| Compound | Space group | Functional | Heat of formation [eV per atom] | expt. |
|---|---|---|---|---|
| chromium titanium oxide CrTi2O6 | C2/m | r²SCAN+U | -2.76 | - |
| Al3AsSe3 | Cm | r2SCAN meta-GGA | -0.89 | - |
| intermetallic SrBi2 | Cmcm | r²SCAN+rVV10 | -0.72 | - |
| potassium metatitanate (K2TiO3) | Cmcm | r²SCAN+U | -2.65 | formation enthalpy = -1610 kJ/mol, or -2.781 eV/atom |
| sodium indium sulfide NaIn5S8 | R-3m | r²SCAN+rVV10 | -0.84 | - |
| terbium manganese iodide Tb7MnI12 | R-3 | r2SCAN meta-GGA | -1.36 | - |
| Y3RuCu2 | P4/mmm | r2SCAN meta-GGA | -0.29 | - |
| barium titanium niobium oxide Ba8Ti3Nb4O24 | P3m1 | r²SCANh | -3.28 | - |
| Zr6P2O | C2/m | r2SCAN meta-GGA | -1.44 | - |
| ordered Mg0.5Zn0.5O | I-42d | r2SCAN meta-GGA | -2.24 | - |
| titanium copper silicide Ti2CuSi4 | Cmcm | r2SCAN meta-GGA | -0.49 | - |
| ZrRh2Au | Fm-3m | r2SCAN meta-GGA | -0.56 | - |
| intermetallic MgTc | Pm-3m | r²SCAN+rVV10 | 0.52 | - |
| bismuth iron oxide Bi2FeO6 | P312 | r²SCAN+U | -1.19 | - |
| strontium gallium nitride Sr3Ga2N4 | Pnna | HSE06 hybrid DFT | -0.63 | - |
| silver mercury indium telluride AgHg2InTe4 | I-42m | HSE06+D3 | -0.25 | - |
| ordered Mg0.5Hg0.5Te | R3m | HSE06 hybrid DFT | -0.66 | - |
| TiGeSi | Cmcm | r2SCAN meta-GGA | -0.47 | - |
| Sc4GeSe3 | Pm-3m | r2SCAN meta-GGA | -1.65 | - |
| zinc zirconium oxide Zn3Zr2O7 | Cmc21 | r2SCAN meta-GGA | -2.57 | - |
| InAsSe3 | Cmc21 | HSE06+D3 | -0.38 | - |
| calcium beryllium nitride Ca2BeN2 | P21/c | r2SCAN meta-GGA | -1.07 | - |
| LaCCl | C2/m | r2SCAN meta-GGA | -1.51 | - |
| strontium tetrafluoroberyllate (SrBeF4) | P21/c | r²SCAN+rVV10 | -3.96 | - |